## monoclinic Pb$_7$Sn$_3$ (space group #12)
HSE06 results
D(E) averaged from about 0.2 eV below to about 0.2 eV above E$_F$: 0.450 states/eV per atom

## tetragonal KLiS (space group #129)
DD-r2SCANH results
calculated smallest valence-to-conduction band gap at the same k-point: 5.298 eV

## SnZrCl6 (space group R-3)
PBEsol results
incompressibility: 15 GPa

## monoclinic ScSb$_2$SeS$_3$Br (space group #8)
HSE06 results
calculated energy band gap: 1.9 eV

## hexagonal Au$_5$In (space group #189)
PBEsol results
ρλ along the c-axis: 8.424 10⁻¹⁶ Ω m²

## orthorhombic Ti$_3$B$_4$ (space group #71)
HSE06 results
calculated energy band gap: 0.0 eV

## rhombohedral SrCu (space group #166)
vdW-DF3-opt2 results
formation enthalpy: -0.1 eV/atom

## orthorhombic InAl$_3$P$_4$ (space group #25)
r²SCAN results
volume per atom: 22 Å³/atom

## 2H-SiC, started as wurtzite
PBEsol results
calculated energy band gap: 2.1 eV
expt.: band gap = 3.2 eV (2H)

## tetragonal SrMgAgSn$_2$ (space group #119), +1.5% uniaxial strain along [001]
WC results
D(E) averaged from about 0.2 eV below to about 0.2 eV above E$_F$: 0.231 states/eV per atom

## tetragonal Ti$_6$ReMoNi$_4$ (space group #139)
optB88-vdW results
formation enthalpy: -0.4 eV/atom

## tetragonal NbPtSi$_2$ (space group #129)
PET-OMat-S (machine-learned potential) results
volume per atom: 16 Å³/atom

## hexagonal YTiNi$_4$Ga$_2$ (space group #187)
SevenNet-l3i5 (machine-learned potential) results
remark: without LO-TO splitting
highest phonon wavenumber at q = 0 (without LO–TO splitting): 238 cm^-1

## tetragonal Cu$_3$Ag (space group #139), on the lattice of Pd3Ag
PBEsol results
electron-phonon resistivity at 300 K: 5 μΩ-cm

## AuCrS2 (space group No. 166), +2% (10-10) biaxial strain, out-of-plane dimension fixed
PBEsol results
largest normal-mode wavenumber at the simulation cell's Brillouin-zone center: 388.4 cm^-1
largest local magnetic moment (spin contribution): 2.724 μ_B
strain energy: 12.98 meV/atom
mean biaxial stress (tension positive): 5.415 GPa

## rhombohedral Mg$_2$LaNbO$_6$ (space group #146)
HSE06 results
calculated energy band gap: 5.3 eV